Task: estimate the vdW-DF-cx result for orthorhombic Ir₅Si in Cmmm.
Answer: density of states within about 0.2 eV of the Fermi level 0.821 states/eV per atom

Task: estimate the r²SCAN+SOC result for Ba2ScO3 in Immm (+1.5% uniaxial strain along [001]).
Answer: density of states within about 0.2 eV of the Fermi level 0.121 states/eV per atom, energy relative to the unstrained cell 1.606 meV/atom and uniaxial stress, positive in tension 1.816 GPa

Q: What does GGA-PBEsol give for tetragonal Bi₂ScV₂Zr in I4mm?
A: The density of states within about 0.2 eV of the Fermi level is 0.708 states/eV per atom, the shear modulus (Hill average) is 38.24 GPa, the Young's modulus (Hill average) is 102.2 GPa, the elastic constant C11 is 128.7 GPa, the elastic constant C12 is 77.88 GPa and the elastic constant C13 is 90.27 GPa.

Task: estimate the AM05 result for TiTaSi2 in Immm.
Answer: density of states within about 0.2 eV of the Fermi level 0.466 states/eV per atom and mean Fermi velocity 5.697 10⁵ m/s

Task: estimate the GGA-PBEsol result for Ti2TaLi in P4/mmm (on the lattice of Ti2TaZn).
Answer: density of states within about 0.2 eV of the Fermi level 1.307 states/eV per atom, mean Fermi velocity 2.474 10⁵ m/s, Drude plasma energy (mean over directions) 4.264 eV, Drude plasma energy (in the basal plane) 4.530 eV, Drude plasma energy (along c) 3.674 eV and resistivity times mean free path, ρλ (mean over directions) 8.547 10⁻¹⁶ Ω m²

Task: estimate the AM05 result for monoclinic MoN₃W₂ in Cm.
Answer: density of states within about 0.2 eV of the Fermi level 0.516 states/eV per atom

Q: What does r²SCAN+SOC give for tetragonal Al₂Mo₅Pt in P4̄m2?
A: The density of states within about 0.2 eV of the Fermi level is 0.695 states/eV per atom.

Task: estimate the optPBE-vdW result for cubic AlPdSb in F4̄3m.
Answer: density of states within about 0.2 eV of the Fermi level 0.302 states/eV per atom and mean Fermi velocity 8.535 10⁵ m/s

Q: What does GGA-PBEsol give for tetragonal GaSb₃Zr₂ in P4̄m2 (sheared by +1.2% between the [100] and [001] axes)?
A: The density of states within about 0.2 eV of the Fermi level is 0.362 states/eV per atom, the energy relative to the unstrained cell is 0.634 meV/atom and the shear stress is 0.771 GPa.

Q: What does SOGGA11 give for tetragonal CuP₂Y in I4̄m2?
A: The density of states within about 0.2 eV of the Fermi level is 0.320 states/eV per atom, the mean Fermi velocity is 4.057 10⁵ m/s, the Drude plasma energy (mean over directions) is 2.983 eV, the Drude plasma energy (in the basal plane) is 3.205 eV, the Drude plasma energy (along c) is 2.481 eV and the resistivity times mean free path, ρλ (mean over directions) is 32.76 10⁻¹⁶ Ω m².

Task: estimate the DFT-LDA result for costibite CoSbS in Pmn21.
Answer: density of states within about 0.2 eV of the Fermi level 0.185 states/eV per atom

Q: What does HSE give for tetragonal AuCa₂NNi in P4/mmm (remark: doubtful: the average over energy may be far from the value at the Fermi level itself, and can even change the other way)?
A: The density of states within about 0.2 eV of the Fermi level is 0.385 states/eV per atom.